First-principles data

SrSnSi3O9 [P-6c2], at 300 K
functional: r²SCAN
κL along a: 3.2 W/(m K)
κL,b: 3.2 W/(m K)
κph ∥ c: 4.9 W/(m K)

Ca6AlN5 [P63/mcm]
functional: r²SCAN
strongest infrared line wavenumber: 351 1/cm
maximum IR mode intensity: 2888 km/mol
ΣI_IR: 10060 km/mol
maximum polar-mode LO frequency ωLO: 829 1/cm

AgAuTe4 [P2/c]
functional: r2SCAN+rVV10
closest Au–Te contact distance: 2.68 Å
closest Ag–Te contact distance: 2.76 Å

Y2Sc4S9 [P-3c1]
functional: HSE06
optical dielectric constant: 6.15
optical refractive index: 2.48
refractive index anisotropy (Δn): 0.010
reflectivity below the band gap: 0.181
electronic dipole polarizability: 51.0 Å³ per formula unit